First-principles data

With DFT (PBEsol), we obtain for the band of the bend of CH bonded to two C and Hf (mixed with the C-C stretch of CH bonded to two C and Hf; the 2nd highest in wavenumber of 5 such; 2 modes per cell) at the reacting site before the step O-H* + O-Hf(C5H5)(NMe2)2* → (O)2Hf(C5H5)(NMe2)* + HNMe2 (earlier: HfCp(NMe2)3 binds at O-H and loses NMe2 as HNMe2) on a-SiO$_2$ (4.1 OH/nm²) (1.5 nm² cell) (remark: not checked against measurements; one small patch, and a learned potential made the glass) an infrared intensity (per cell, field normal to the surface) of 0.9 km/mol. Calculations on the band of the N-H stretch of weakly hydrogen-bonded NH bonded to two Si (one mode per cell) at the reacting site before the step N-MoF5* + N2H4 → N-MoF4(NHNH2)* + HF (earlier: MoF6 binds at N-H and loses F as HF; one surface proton had also moved) on β-Si$_3$N$_4$(0001) with 6.0 NH$_2$/nm² and 6.0 NH/nm² (1.5 nm² cell) with DFT (PBEsol) (remark: not checked against measurements; rough, from few k-points) yield an infrared intensity (per cell, summed over both in-plane directions) of 490 km/mol. With DFT (PBEsol), we obtain for the band of the antisymmetric N-H stretch of NH2 bonded to Si (2 modes per cell) at the reacting site after the step N-H* + HfCl4 → N-HfCl3* + HCl on (2×1)-reconstructed Si(100) surface with each dimer capped by one NH$_2$ and one H and all NH$_2$ on the same side of the row (1.2 nm² cell) (remark: not checked against measurements; the product may have lower forms) an infrared intensity (per cell, field normal to the surface) of 3.5 km/mol.